Computed values

Calculations on Ge2LiSr2 (space group #12) with r2SCAN meta-GGA yield a density of 4.11 g/cm³, an energy above competing phases of 26 meV/atom, a cohesive energy of 3.19 eV/atom and a states at Fermi level of 0.49 per eV per atom.

With r2SCAN meta-GGA, we obtain for Hf7O56P16Re (space group #1) a density of 4.06 g/cm³, an energy above competing phases of 1 meV/atom and a cohesive energy of 6.10 eV/atom.

With r²SCAN+rVV10, we obtain for BaCoO2 (space group #152) a density of 5.81 g/cm³, an energy above competing phases of 28 meV/atom and a cohesive energy of 5.27 eV/atom.

Calculations on CeMg2Rh (space group Cmcm) (no spin) with r2SCAN meta-GGA yield a density of 5.54 g/cm³, a cohesive energy of 3.63 eV/atom and a states at Fermi level of 0.904 per eV per atom.